Task: estimate the DFT (r2SCAN) result for AuGaO5Pd2 (C2/m, no. 12).
Answer: heat of formation -0.9 eV/atom